According to r2SCAN+rVV10, the removal of one surface atom as GaBr3(g) on GaN(10-10) whose top Ga and N atoms carry one NH2 and one H respectively, after Br has displaced 4.1 NH2 per nm² (0.99 nm² surface cell) (remark: not checked against measurements; an upper bound) has an energy cost of removal at the easiest site found, with any ligands abstracted from the surface of 9.09 eV.
At the RPBE//r2SCAN+rVV10 level, the removal of one surface atom as Mo(g) on Br adsorbed on clean Mo(211), coverage 4.1 nm⁻² (0.97 nm² surface cell) (remark: not checked against measurements; an upper bound; r2SCAN+rVV10's magnetism here may be an artefact) shows an energy cost of removal at the easiest site found, with any ligands abstracted from the surface of 6.73 eV.
At the r2SCAN+rVV10 level, the removal of one surface atom as AuF2(g) on F adsorbed on clean Au(100), coverage 8.9 nm⁻² (1.34 nm² surface cell) (remark: not checked against measurements; a rebuilt layer, which a real surface needn't reach; an upper bound) shows an energy cost of removal at the easiest site found, with any ligands abstracted from the surface of 2.94 eV.
According to rev-vdW-DF2//r2SCAN+rVV10, the removal of one surface atom as IrO3(g) on initially bare Ir(100), after adsorbing 27.2 O per nm² (1.18 nm² cell) (remark: not checked against measurements; a rebuilt layer, which a real surface needn't reach; an upper bound) has an energy cost of removal at the easiest site found, with any ligands abstracted from the surface of 5.25 eV.